Calculated properties

Calculations on GaHfMoO6 (space group P42nm) with r2SCAN+U yield a first-order pressure coefficient of the electronic gap of 0.7 meV/GPa, a theoretical dE_g/d ln V of -0.16 eV, a theoretical a<sub>V</sub> (lowest direct gap) of -0.13 eV, a normalized volume derivative of the magnetic moment, (V/M)(dM/dV) of 0.43 and a bulk modulus of elasticity of 230 GPa.